formula	space group	case	theory	conduction-band effective mass [mₑ]
InAl4N5	R3m	on the lattice of InGa4N5	DFT-PBE	0.22
LuAl$_3$O$_6$	#146	-	DFT-PBEsol	0.39
LiBaBi	P-6m2	-	DFT (LDA)	0.07
MoSSe	-	2D slab, in-plane uniaxial ε = +1.6%, ⊥ shortest lattice translation	DFT-PBE	0.50
defect chalcopyrite ZnGa2Se4	I-4	+0.75% shear strain between [110] and [001]	optB88-vdW	0.12
Ca6PSbCl6	P4/mmm	-	DFT-PBEsol	0.42
GeSi2N4	Pm	-1% uniaxial strain along [001]	DFT-PBE	0.40
ordered MgZr$_{0.5}$Ti$_{0.5}$O$_3$	#87	-	DFT-PBEsol	0.35